DFT results

transition-state theory on ωB97M-V//r²SCAN+rVV10 gives the reaction N-Si(SiCl3)Cl2* + N2H4 → N-Si(SiCl3)Cl(NHNH2)* + HCl (co-reactant's ligand exchange; following N-H* + Si2Cl6 → N-Si(SiCl3)Cl2* + HCl; the grafted Si is bonded to one NH of the surface; SiCl3 = trichlorosilyl) on β-Si3N4(0001) terminated with 6.0 NH2 and 6.0 NH groups per nm² (1.50 nm² supercell) (remark: r2SCAN+rVV10 missed its lab check on barriers; a higher saddle may lie on the way; the products lie above the transition state) a log10 of the rate constant in s⁻¹ from the adsorbed state at 300 °C of 6.6 and a log10 of the rate constant in s⁻¹ from the adsorbed state at 400 °C of 7.8.
transition-state theory on rev-vdW-DF2//r²SCAN+rVV10 gives the etch step (*O)3SiCl + H2O(g) → (*O)2SiCl(OH) + *OH (H2O breaking the Si-O back bond) on SiO2(101) surface in the α-cristobalite phase with a silanol number of 4.9 OH/nm² (single silanols) (cell area 1.63 nm²) (remark: r2SCAN+rVV10 missed its lab check on barriers; a higher saddle may lie on the way) a log10 of the rate constant in s⁻¹ for reaction from the adsorbed state at 25 °C of -14.6, a log10 of the rate constant in s⁻¹ for reaction from the adsorbed state at 250 °C of -3.0 and a log10 of the rate constant in s⁻¹ for reaction from the adsorbed state at 600 °C of 3.2.
transition-state theory on HSE06-D3(BJ)//r²SCAN+rVV10 gives the etch step (*Ge)2(*GeH)Ge(SH) + HF(g) + HF(g) → (*Ge)2GeF(SH) + *GeH2 + HF(g) (HF breaking the Ge-Ge dimer bond, with a second HF as the proton's relay) on Ge(100)-(2×1), with one SH and one H on each dimer, and every SH on the same side of the row (at a site where one Ge atom starts bonded to S at 2.26, Ge at 2.45, Ge at 2.46, Ge at 2.50 Å, 1.28 nm² cell) (remark: r2SCAN+rVV10 missed its lab check on barriers; the relay never takes the proton) a log10 of the rate constant (s⁻¹) from the adsorbed state at 25 °C of -14.9, a log10 of the rate constant (s⁻¹) from the adsorbed state at 250 °C of -2.7 and a log10 of the rate constant (s⁻¹) from the adsorbed state at 600 °C of 3.7.
transition-state theory on r²SCAN+rVV10 predicts that the reaction SiH3* → SiH2* + H* (decomposition of an adsorbed fragment; the group's H moves to a surface Si atom that is three or more bonds from its site, and its Si atom bonds to a surface Si atom that is two bonds from its site) at the two atoms of one dimer (Si-SiH3 and Si-H) on otherwise clean Si(001)-2×1 under −3.0% in-plane strain (2.22 nm² supercell) (remark: this method missed its lab check on barriers; a state with two lone dangling bonds may have a lower, spin-polarized form) has a lg(k/s⁻¹) at 400 °C of 4.5, a lg(k/s⁻¹) at 600 °C of 6.1, a lg(k/s⁻¹) at 800 °C of 7.2 and a lg(k/s⁻¹) at 1000 °C of 7.9.
transition-state theory on r²SCAN+rVV10 predicts that the etch step (*Ge)2(*GeH)Si(OH) + H2O(g) + H2O(g) → (*Ge)(*GeH)Si(OH)2 + *GeH + H2O(g) (H2O breaking the Si-Ge back bond, with a second H2O as the proton's relay) on (OH + H)/Si0.5Ge0.5(100) (one Si–OH and one Ge–H per dimer, alternate sides of the row) (at the silicon atom that originally has one 1.66 Å Si-O bond and 2.39, 2.39 and 2.46 Å Si-Ge bonds, losing the 2.39 Å bond, 1.22 nm² per cell) (remark: this method missed its lab check on barriers; one random arrangement of the alloy) has a log10 of the rate constant in s⁻¹ for reaction from the adsorbed state at 25 °C of -12.8, a log10 of the rate constant in s⁻¹ for reaction from the adsorbed state at 250 °C of -2.5 and a log10 of the rate constant in s⁻¹ for reaction from the adsorbed state at 600 °C of 3.0.
transition-state theory on RPBE//r²SCAN+rVV10 gives the reaction (O)2AlEt* + H2O → (O)2Al(OH)* + C2H6 (co-reactant's ligand exchange; following O-H* + AlEt3 → O-AlEt2* + C2H6 and then O-H* + O-AlEt2* → (O)2AlEt* + C2H6; the grafted Al is bonded to two O and one OH of the surface) on hydroxylated α-Al2O3(0001) surface (15.3 bridging OH nm⁻²) (1.37 nm² supercell) (remark: r2SCAN+rVV10 missed its lab check on barriers) a log10 of the rate constant in s⁻¹ from the adsorbed state at 300 °C of 4.1.